Within r²SCAN, orthorhombic TaIr2 in #63 (remark: the magnetic order is undecided) is found to have a net magnetic moment μ of 0.1 μB/atom. Within r²SCAN, hexagonal Fe3Sn(10-10) is found to have a work function of 4.5 eV. cubic Ag3VTe4 in #215 was studied in r2SCAN+rVV10, where its crystal density equals 5.83 g/cm³, its signed distance to the hull of all other phases (positive above) equals 105 meV per atom and its cohesive energy per atom equals 3.20 eV/atom. potassium nitrate phase IV in #62 was studied in G0W0@r2SCAN, where its calculated lowest direct QP bandgap (G0W0, before subtracting the exciton binding energy) equals 7.62 eV. Within r²SCAN, hexagonal YCo3Ni2 in #191 is found to have a formation energy per atom of -0.1 eV/atom. Within r²SCAN, rhombohedral CdGaSbTe in #160 is found to have a lattice thermal conductivity along the a axis at 300 K from the Boltzmann transport equation with r2SCAN of 7.96 W/(m·K), a lattice thermal conductivity along the b axis at 300 K (BTE, r2SCAN) of 7.96 W/(m·K), a lattice thermal conductivity along the c axis at 300 K (BTE, r2SCAN) of 6.20 W/(m·K), a Λ at κ_cum/κL = 0.5 (r2SCAN phonon BTE, 300 K) of 60.9 nm, a mean κ_lat at 300 K with no phonon–isotope scattering (r2SCAN phonon BTE) of 7.52 W/(m·K) and a four-phonon contribution to the total scattering rate of heat-carrying phonons at 300 K (BTE, r2SCAN) of 19.2 %. trigonal scandium tellurate in #150 was studied in r²SCAN, where its formation energy per atom equals -2.7 eV/atom. rhombohedral Zr2Cu2Zn15 in #166 was studied in r²SCAN, where its net magnetic moment μ equals 0.0 μB/atom. Within r2SCAN+rVV10, orthorhombic CsPrHgTe3 in #63 is found to have a crystal density of 6.19 g/cm³ and a signed distance to the hull of all other phases (positive above) of -29 meV per atom. The (100) surface of Na2Pt3Al9 in Cmcm was studied in r²SCAN, where its work function equals 3.5 eV. Within derived from AMSET without the carriers' screening of phonons (r2SCAN's bands fitted to HSE06's, with spin-orbit coupling), and from the phonons' Boltzmann equation (r2SCAN), chalcopyrite NaPN2 in I-42d is found to have a maximum figure of merit zT under electron doping at 300 K based on the computed lattice thermal conductivity of 0.003. trigonal Mg2Ti3O8 in #159 was studied in r2SCAN+rVV10, where its atomic volume equals 11 Å^3/atom. Within r2SCAN+U, Li2NiF4 in Imma is found to have a Λ50 (r2SCAN+U phonon BTE, 300 K) of 22.1 nm and a four-phonon scattering fraction for heat-carrying modes at 300 K from the Boltzmann transport equation with r2SCAN+U of 8.7 %. Within r²SCAN, Ag3PSe4 in Pmn21 is found to have an ε(0) of 11. Within r2SCAN+rVV10, the (0001) surface of ZrGeO3 in R-3 is found to have a valence band maximum below the vacuum level of 5.9 eV. Within r²SCAN, tetragonal Rb2V3O8 in #100 is found to have a shear modulus G of 22 GPa and an E of 56 GPa. Within r2SCAN, with HSE06's ε∞, hexagonal Sr5Nb3O13 in #176 is found to have an ε(0) of 10. Within Eliashberg theory (on r2SCAN's linear response, with PBEsol's spin-orbit correction), tetragonal Ba2Sb in #139 is found to have a r2SCAN electronic specific heat coefficient γ, including any spin-orbit correction of 4.18 mJ/(mol K²), a superconducting transition temperature from anisotropic Eliashberg theory in r2SCAN, including any correction for spin-orbit coupling of 0.2 K, an electron-phonon mass enhancement parameter λ of 0.37, an isotropic Eliashberg Tc (r2SCAN, SOC-corrected where applicable) of 0.0 K, an electron–phonon coupling constant times mean square phonon energy (r2SCAN, including any spin–orbit correction) of 18 meV² and an Allen-Dynes logarithmic average frequency ωln (r2SCAN, any SOC correction included) of 6.2 meV. Within r²SCAN, L12 YAl3 in Pm-3m is found to have a shear modulus G of 71 GPa and an E of 166 GPa. Within the Bethe-Salpeter equation (on r2SCAN's bands), scheelite-type yttrium orthovanadate is found to have a S1 exciton binding energy (BSE) of 1.225 eV, an energy of the lowest singlet exciton relative to the lowest triplet of 161.2 meV and a splitting between the lowest singlet and the first non-dark singlet of 224 meV. monoclinic Sr2La2Cr3SbO12 in #12 was studied in HSE (remark: with a line 96% as strong at 387 cm⁻¹), where its position of the strongest IR peak (HSE06) equals 616 cm^-1. tetragonal AgGa2AsSe2 in #119 was studied in r²SCAN, where its atomic volume equals 24 Å^3/atom. tetragonal Mo5Se4 in #87 (non-spin-polarized) was studied in r²SCAN, where its crystal density equals 7.72 g/cm³, its cohesive energy per atom equals 4.53 eV/atom and its N(EF) equals 0.33 per eV per atom. cubic Ti3WN4 in #221 was studied in r²SCAN, where its crystal density equals 8.28 g/cm³, its signed distance to the hull of all other phases (positive above) equals 139 meV per atom, its cohesive energy per atom equals 6.58 eV/atom and its N(EF) equals 0.49 per eV per atom. InGeSe in R-3m was studied in r2SCAN+rVV10, where its crystal density equals 5.40 g/cm³, its signed distance to the hull of all other phases (positive above) equals 6 meV per atom and its cohesive energy per atom equals 3.56 eV/atom. Nb4VO12 in P1 was studied in r2SCAN+U, where its frequency of the softest optical mode at the Brillouin-zone center equals 70 cm^-1. The (113) surface of Ti2GaSi3 in Amm2 was studied in r²SCAN, where its surface energy σ equals 1.7 J m⁻². Experimentally, TiCr2AlC2 (P63/mmc) has a density of 5.04 g/cm³ (ceramic). Within r²SCAN, hexagonal chromium titanium aluminum carbide in #194 is found to have a crystal density of 5.04 g/cm³, a signed distance to the hull of all other phases (positive above) of -8 meV per atom, a cohesive energy per atom of 5.51 eV/atom and a N(EF) of 0.37 per eV per atom. hexagonal BaCeN2 in #194 was studied in r²SCAN, where its crystal density equals 6.88 g/cm³, its signed distance to the hull of all other phases (positive above) equals -92 meV per atom and its cohesive energy per atom equals 5.17 eV/atom. trigonal Mn3Se2S4 in #156 was studied in r²SCAN (remark: the magnetic order is undecided), where its largest atomic magnetic moment equals 3.10 Bohr magnetons, its saturation magnetisation μ_0M_s equals 0.57 T, its magnitude of the spin polarisation P at the Fermi energy equals 94 % and its energetic preference for ferromagnetism over the lowest-lying alternative ordering equals 1 meV per magnetic atom. Within Boltzmann equation in the hybrid HSE06, Cu3ZnV4O14 in P1 (remark: without scattering by spins) is found to have a ratio of κL along the most conductive direction to that along the least conductive at 300 K (Boltzmann transport, HSE06) of 2.37, a smallest eigenvalue of κ_lat (HSE06, phonon BTE, T = 300 K) of 0.97 W/(m·K) and a mean phonon thermal conductivity at 300 K from Boltzmann transport with the HSE06 hybrid functional of 1.79 W/(m·K). Within HSE, Bi2Ge3O9 in P63/m is found to have a calculated minimum vertical gap between the valence and conduction bands of 4.68 eV, a calculated band gap with SOC of 4.53 eV, a crystal density of 6.00 g/cm³ and a signed distance to the hull of all other phases (positive above) of 5 meV per atom.